| Formula | Theory | Remark | Result |
|---|---|---|---|
| R-3m Sb2Te2Se(0001) on P63mc BeO(11-20) | r²SCAN+rVV10 | - | work of separation 0.26 J/m²; shortest distance across 3.29 Å; interface dipole 0.16 eV |
| P-4m2 InGaP2(100) [zincblende (110)] on P63/mmc AgCoO2(10-10) | r²SCAN+rVV10 | - | work of separation 1.10 J/m²; shortest distance across 1.93 Å; interface dipole 0.06 eV |
| WS₂(0001) with a Nd₂O₂S(0001) overlayer | r²SCAN+rVV10 | - | work of separation 0.41 J/m²; shortest distance across 2.91 Å; interface dipole -0.02 eV |
| Ag₂BaGeS₄(001) with a Ba₂ZrO₄(001) overlayer | r²SCAN+rVV10 | - | work of separation 0.47 J/m²; shortest distance across 2.18 Å; interface dipole -1.68 eV |
| SiC(110) [F-43m] with a Hf(10-11) overlayer | r²SCAN+rVV10 | this method failed a lab check: work of separation | work of separation 4.37 J/m² |
| Sr₂NI(0001) with a monoclinic Al₂O₃(100) overlayer | r²SCAN+rVV10 | - | work of separation 0.17 J/m²; shortest distance across 3.45 Å; interface dipole 0.23 eV |
| Hf₅Al₃N(10-10) with a PrHg(110) overlayer | r²SCAN+rVV10 | - | work of separation 2.27 J/m²; shortest distance across 2.73 Å; contact potential -1.43 eV |
| I-42d ZnSnSb2(110) on F-43m TaRuSb(110) | r²SCAN+rVV10 | - | work of separation 2.27 J/m²; shortest distance across 2.63 Å; interface dipole -0.08 eV |